- reaction Ir(CH2CHCHCH2)(Cp)* + O* → Ir(CH2CHCHCH2)* + cyclo[CH(O)CHCHCHCH]* on Ir(211): rev-vdW-DF2 (remark: this method missed its lab check; the path may rise further; a lower minimum lies just before the saddle; only an estimate, as no saddle converged) activation barrier from reactants adsorbed at infinite separation 2.30 eV
- MoF5* + Si* → MoF4* + SiF* step on Si-terminated tetragonal MoSi2(112) bearing a Si precoverage of 16.9 atoms per nm², surface cell area 1.24 nm²: rev-vdW-DF2 (remark: this method missed its lab check on clean surfaces' barriers; the surface itself rearranges; the layer rearranges into a lower form than its reference; an adsorbed state may be short-lived; a ligand has nearly left the adsorbed molecule; the layer has a lower arrangement that the search missed) activation barrier from reactants adsorbed at infinite separation 0.58 eV
- Al(N(CH3)2)2* + CuCl* → Al(N(CH3)2)2Cl* + Cu* on η2-CuAl(001) (axis convention b < c < a), Al/Cu termination: RPBE//rev-vdW-DF2 activation barrier from reactants adsorbed at infinite separation 1.13 eV
- reaction Rh(MeCp)(chd)* + O* → Rh(MeCp)* + cyclo[CH(O)CHCH2CH2CHCH]* on Rh(211) precovered with 7.9 O per nm², 1.78 nm² cell, chd: 1,3-cyclohexadiene: rev-vdW-DF2 (remark: this method missed its lab check on clean surfaces' barriers; the layer rearranges into a higher form than its reference, and a lower one may exist; an adsorbate's ring lies on the surface, and has nearly left its metal; the barrier may be too low, as DFT didn't follow the whole path; an earlier saddle may be higher) activation barrier from reactants adsorbed at infinite separation 1.06 eV